* P21/c Sr2B2O5(100) on Fd-3m Si(110), fit 2: r2SCAN+rVV10 interface separation energy 1.18 J m-2, shortest distance across the interface 1.72 Å, interfacial dipole energy -3.13 eV
* zirconia(001) (baddeleyite type)–antimony(0001) interface: r2SCAN+rVV10 (remark: this method failed a lab check: a work of adhesion's change between two substrates) work of interfacial separation per unit area 0.450 J m-2, W_adh (upper limit 2 × metal surface energy) 0.447 J m-2
* RbO(001) on zinc telluride (100), fit 2: r2SCAN+rVV10 interface separation energy 0.246 J m-2, shortest distance across the interface 3.72 Å, interfacial dipole energy -1.89 eV
* barium calcium tungstate (110) on barium stannate (100), fit 2: r2SCAN+rVV10 interface separation energy 3.00 J m-2, shortest distance across the interface 1.98 Å, interfacial dipole energy -1.91 eV
* Ti₂AlN(0001) on Ca₂AsI(0001): r2SCAN+rVV10 (remark: this method failed a lab check: work of separation) interface separation energy 0.925 J m-2
* sodium(100) on SrHg(100), fit 4: r2SCAN+rVV10 interface separation energy 1.02 J m-2, shortest distance across the interface 3.08 Å, CPD -1.19 eV
* anti-CdI2-structured tantalum hemicarbide (0001)–rhenium(0001) interface: r2SCAN+rVV10 work of interfacial separation per unit area 5.76 J m-2, W_adh (upper limit 2 × metal surface energy) 5.76 J m-2, contact angle 37.3 deg, interfacial spacing d 2.37 Å
* zirconium disilicide (010) on cubic hafnium oxide (111): r2SCAN+rVV10 (remark: this method failed a lab check: work of separation) interface separation energy 1.52 J m-2
* scandium arsenide (100) on aluminum phosphide (100): r2SCAN+rVV10 (remark: this method failed a lab check: work of separation) interface separation energy 1.57 J m-2
* gold(110) on ditellurium pentoxide (100), fit 4: r2SCAN+rVV10 (remark: this method failed a lab check: work of separation) interface separation energy 1.24 J m-2
* copper germanium telluride (101) on cubic hafnium oxide (111): r2SCAN+rVV10 (remark: this method failed a lab check: work of separation) interface separation energy 0.682 J m-2
* tellurium(101̄0) on magnesium oxide (100): r2SCAN+rVV10 interface separation energy 0.351 J m-2, shortest distance across the interface 3.01 Å, interfacial dipole energy 0.376 eV
* hexagonal carbon(0001) on CaZnF₄(101): r2SCAN+rVV10 (remark: this method failed a lab check: work of separation) interface separation energy 0.257 J m-2
* yttrium fluoride (010) on cubic hafnium oxide (110): r2SCAN+rVV10 interface separation energy 1.27 J m-2, shortest distance across the interface 2.03 Å, interfacial dipole energy 0.654 eV
* Mo₃Ge(111) on dihafnium sulfide (0001): r2SCAN+rVV10 interface separation energy 4.63 J m-2, shortest distance across the interface 2.65 Å, CPD 0.108 eV
* SrSn(010) on molybdenum diselenide (0001): r2SCAN+rVV10 (remark: this method failed a lab check: work of separation) interface separation energy 0.728 J m-2
* thulium nitride (100) on RuGe(100): r2SCAN+rVV10 interface separation energy 2.37 J m-2, shortest distance across the interface 2.11 Å, interfacial dipole energy -1.45 eV
* lithium(100) on Pt₃Te₄(0001): r2SCAN+rVV10 interface separation energy 1.53 J m-2, shortest distance across the interface 2.48 Å, CPD -1.76 eV
* gold(100) on chromium(100): r2SCAN+rVV10 interface separation energy 3.71 J m-2, shortest distance across the interface 2.76 Å, CPD 1.23 eV
* R-3m Sb2Te3(0001) on I4/mmm SrO2(001): r2SCAN+rVV10 interface separation energy 0.353 J m-2, shortest distance across the interface 3.31 Å, interfacial dipole energy 0.278 eV
* LaNi₂(111) on Pt₃Te₄(0001): r2SCAN+rVV10 interface separation energy 1.85 J m-2, shortest distance across the interface 2.49 Å, CPD -1.74 eV
* magnesium sulfide (100) on germanium(100): r2SCAN+rVV10 interface separation energy 0.479 J m-2, shortest distance across the interface 2.50 Å, interfacial dipole energy -1.48 eV
* Pm-3m RuAl(110) on P42/mnm CrO2(110): r2SCAN+rVV10 interface separation energy 3.37 J m-2, shortest distance across the interface 1.78 Å, CPD -1.25 eV
* Ta₃I₇(110) on hexagonal molybdenum ditelluride (0001): r2SCAN+rVV10 interface separation energy 0.118 J m-2, shortest distance across the interface 3.65 Å, interfacial dipole energy -0.0774 eV
* P21/c Ba3As14(010) on P42/mnm SnO2(110): r2SCAN+rVV10 interface separation energy 1.17 J m-2, shortest distance across the interface 2.46 Å, interfacial dipole energy -1.35 eV
* zinc germanium nitride (010) on barium magnesium tungstate (111): r2SCAN+rVV10 interface separation energy 1.34 J m-2, shortest distance across the interface 1.88 Å, interfacial dipole energy 3.30 eV
* I41/amd Sn(101) on I4/mmm Hf3Te2(001): r2SCAN+rVV10 interface separation energy 0.438 J m-2, shortest distance across the interface 3.32 Å, CPD 0.0185 eV
* SrMg(110) on tin monosulfide (100): r2SCAN+rVV10 (remark: this method failed a lab check: work of separation) interface separation energy 1.39 J m-2
* scandium monogermanide (010) on aluminum antimonide (100): r2SCAN+rVV10 (remark: this method failed a lab check: work of separation) interface separation energy 1.31 J m-2
* nickel disilicide (110) on barium oxide (100): r2SCAN+rVV10 (remark: this method failed a lab check: work of separation) interface separation energy 0.533 J m-2
* tungsten mononitride (0001) on palladium tetrafluoride (100): r2SCAN+rVV10 (remark: this method failed a lab check: work of separation) interface separation energy 5.75 J m-2
* molybdenum trioxide (100) on SrMg₂N₂(0001): r2SCAN+rVV10 interface separation energy 1.24 J m-2, shortest distance across the interface 2.00 Å, interfacial dipole energy 3.55 eV